## NH$_{3}$OF$_{4}$ (P1)
r2SCAN+rVV10 results
net moment: 0.0 μB per atom